First-principles data

## freestanding (110)-oriented film of GeO2 in the α-PbO2 structure (Pbcn, 4 cation layers thick), indexed on a 4.3 × 5.3 × 4.8 Å cell, with 2 HF taken up on each face per 33 Å² cell
r2SCAN+rVV10 results
remark: not checked against measurements
spacing between cation layers 1 and 2 (counted from the surface, mean of both faces): 3.346 Å
spacing between cation layers 2 and 3 (counted from the surface, mean of both faces): 3.345 Å

## substrate-free alpha-Al2O3 film (R-3c corundum) with (11-20) orientation and 6 layers of cations, indexed on a 4.8 × 4.8 × 13.0 Å cell, with 1 × (O replaced by 2 Cl) on each face per 36 Å² cell
r2SCAN+rVV10 results
remark: not checked against measurements
spacing between cation layers 1 and 2 (counted from the surface, mean of both faces): 2.498 Å
spacing between cation layers 2 and 3 (counted from the surface, mean of both faces): 2.379 Å
spacing between cation layers 3 and 4 (counted from the surface, mean of both faces): 2.375 Å